First-principles data

With r²SCAN+U, we obtain for F7 Mn1 Yb1 (P2_1) an average Yb Bader charge of 2.41 e, an average Mn Bader charge of 2.31 e and an average F Bader charge of -0.67 e.
Calculations on Sr4CaMn2O6S2 (P-4m2) with r2SCAN meta-GGA yield a B/G ratio of 2.56, a speed of longitudinal sound waves of 5.56 km/s, a transverse elastic wave velocity vt of 2.81 km/s, a mean sound velocity vm of 3.16 km/s, a Debye characteristic temperature of 367 K and a κ_min of 0.95 W/(m·K).
With HSE06 hybrid DFT, we obtain for Tm2Cu2O5 (Pna21) (remark: 4f moments left out) a magnitude of the largest Cu magnetic moment within atomic spheres of 0.72 μ_B and a magnitude of the largest O magnetic moment within atomic spheres of 0.14 μ_B.
With r2SCAN meta-GGA, we obtain for Ca1 O6 Te1 Ti1 (P-31c) a CBM effective mass of 1.30 m_e.
Calculations on Sr3FeGe2O9 (P-3m1) with r²SCAN+U yield an average Sr Bader charge of 1.63 e, an average Fe Bader charge of 1.98 e, an average Ge Bader charge of 2.55 e and an average O Bader charge of -1.33 e.
Calculations on La6 N1 O1 Sn2 (Fm-3m) with r²SCAN+rVV10 yield a ħω_p of 4.17 eV, an rms Fermi velocity ⟨v_F²⟩^(1/2) of 4.84 ×10⁵ m/s and a ρ0λ product of 14.1 ×10⁻¹⁶ Ω m².
Calculations on Fe3 V13 (Amm2) with r2SCAN meta-GGA yield a V 3d contribution to N(EF) in states per eV per V atom of 0.89 and a Fe 3d contribution to N(EF) in states per eV per Fe atom of 0.44.
Calculations on Ir1 Pd2 Ru1 (R3m) with r2SCAN meta-GGA yield an elastic constant C11 of 427 GPa, an elastic constant C12 of 170 GPa, an elastic constant C13 of 165 GPa, an elastic constant C33 of 417 GPa, an elastic constant C44 of 70.8 GPa and an elastic constant C14 of -16.9 GPa.
Calculations on La1 Pd1 Sr1 (Cmcm) with r²SCAN+rVV10 yield a CIELAB lightness of 76, a CIE 1976 a* coordinate of 2, a CIELAB b* of 8 and a C* value in CIELAB color space of 8.
With r2SCAN meta-GGA, we obtain for Ge4 Hf2 Ti3 (P2_1/c) a N(EF) of 0.60 per eV per atom.
Calculations on ordered Zr0.5Ti1.5Fe (P4/mmm) with r2SCAN meta-GGA yield an ε1 at 633 nm of -0.94 and an imaginary part of the dielectric constant at a wavelength of 633 nm of 26.
Calculations on Ba10N5ClF4 (R-3m) with r2SCAN meta-GGA yield a mean Bader basin volume V_Bader of Ba of 27.2 Å^3, a mean Bader basin volume V_Bader of N of 20.8 Å^3, a mean Bader basin volume V_Bader of Cl of 33.0 Å^3 and a mean Bader basin volume V_Bader of F of 17.1 Å^3.